First-principles data

When Hf5GaSb3 in P63/mcm is calculated with r2SCAN, the relative change in cell parameter a (%) for a relative volume change of 1% is 0.34 and the percent expansion of the c axis for 1% volume expansion is 0.32.
When holes in Sc2(SeO3)2(SeO4) in P21/c is calculated with r2SCAN with spin–orbit coupling (remark: The holes are so heavy that they may hop rather than move in bands, which the calculation assumes), the 600 K Seebeck coefficient when doped to 1e+18 carriers per cubic centimeter is 746 μV K⁻¹, the 600 K Seebeck coefficient when doped to 1e+19 carriers per cubic centimeter is 548 μV K⁻¹, the 600 K Seebeck coefficient when doped to 1e+20 carriers per cubic centimeter is 349 μV K⁻¹ and the 600 K Seebeck coefficient when doped to 1e+21 carriers per cubic centimeter is 148 μV K⁻¹.
We ran r2SCAN with spin–orbit coupling on electrons in IrBr3 in C2/m and found that its (PF/τ)_max (300 K) is 22 ×10¹⁰ W/(m K² s), its (PF/τ)_max (600 K) is 35 ×10¹⁰ W/(m K² s) and its (PF/τ)_max (900 K) is 39 ×10¹⁰ W/(m K² s).
When Cu2ZnSiSe4 in I-42m is calculated with r2SCAN, the lattice vibrational free energy at 50 K is 31 meV per atom, the lattice vibrational free energy at 100 K is 27 meV per atom, the lattice vibrational free energy at 200 K is 7 meV per atom, the lattice vibrational free energy at 298 K is -24 meV per atom, the lattice vibrational free energy at 600 K is -162 meV per atom and the lattice vibrational free energy at 1000 K is -404 meV per atom.
When free holes in monoclinic CaY₂Te₄ in P2/m is calculated with r2SCAN with spin–orbit coupling (remark: The undoped crystal's own electrons and holes change the coefficient by 10 μV/K or more up to 10¹⁹ per cm³ at 900 K, and the second set's often at heavier doping and lower temperature too. Those values hang on the gap, and on giving electrons and holes the same relaxation time. r2SCAN usually makes a gap too narrow. HSE06 gives these bands a gap of 0.90 eV), the 300 K Seebeck coefficient when doped to 1e+18 carriers per cubic centimeter is 379 μV K⁻¹, the 300 K Seebeck coefficient when doped to 1e+19 carriers per cubic centimeter is 198 μV K⁻¹, the 300 K Seebeck coefficient when doped to 1e+20 carriers per cubic centimeter is 90 μV K⁻¹ and the 300 K Seebeck coefficient when doped to 1e+21 carriers per cubic centimeter is 25 μV K⁻¹.
When tetragonal CuGaSnS₄ in I4̄ is calculated with r2SCAN, the ⟨ħω_LO⟩ is 34 meV.
We ran r2SCAN with spin–orbit coupling on electrons in MgCdSn2As4 in I-4 (remark: The undoped crystal's own electrons and holes change the coefficient by 10 μV/K or more up to 10¹⁸ per cm³ at 900 K, and the second set's often at heavier doping and lower temperature too. Those values hang on the gap, and on giving electrons and holes the same relaxation time. r2SCAN usually makes a gap too narrow. HSE06 gives these bands a gap of 0.80 eV) and found that its 600 K Seebeck coefficient when doped to 1e+18 carriers per cubic centimeter is -227 μV K⁻¹ and its 600 K Seebeck coefficient when doped to 1e+19 carriers per cubic centimeter is -90 μV K⁻¹.
We ran HSE06 with spin–orbit coupling on free holes in monoclinic Ba₃Si₂P₄ in C2/c and found that its 600 K Seebeck coefficient when doped to 1e+18 carriers per cubic centimeter is 656 μV K⁻¹, its 600 K Seebeck coefficient when doped to 1e+19 carriers per cubic centimeter is 458 μV K⁻¹, its 600 K Seebeck coefficient when doped to 1e+20 carriers per cubic centimeter is 263 μV K⁻¹ and its 600 K Seebeck coefficient when doped to 1e+21 carriers per cubic centimeter is 85 μV K⁻¹.
When free holes in triclinic BaZnSn₂F₈ in P1̄ is calculated with r2SCAN with spin–orbit coupling, the 600 K Seebeck coefficient when doped to 1e+18 carriers per cubic centimeter is 724 μV K⁻¹, the 600 K Seebeck coefficient when doped to 1e+19 carriers per cubic centimeter is 526 μV K⁻¹, the 600 K Seebeck coefficient when doped to 1e+20 carriers per cubic centimeter is 328 μV K⁻¹ and the 600 K Seebeck coefficient when doped to 1e+21 carriers per cubic centimeter is 134 μV K⁻¹.
We ran r2SCAN+rVV10 on herzenbergite (tin monosulfide) (at 300 K) and found that its third-order force as a percentage of the second-order force for classical thermal displacements is 22, its four-phonon share of heat-carrying phonon scattering in per cent is 12 and its coherence contribution to lattice thermal conductivity in percent is 5.
When orthorhombic rubidium tetrafluoroferrate(III) in Pbcm is calculated with r2SCAN+U and HSE06, the ε_∞ is 2.31, the ε_ionic is 6.09, the refraction index is 1.52, the refractive index anisotropy (Δn) is 0.008, the below-bandgap Fresnel reflectance is 0.043 and the optical polarizability is 6.66 Å³ per formula unit.
We ran r2SCAN on Sc3AsO7 in C2221 and found that its NLO coefficient d_powder is 0.03 pm/V, its largest second-harmonic generation d coefficient for all-parallel polarisations is 0.05 pm/V and its Miller δ is 0.001 pm/V.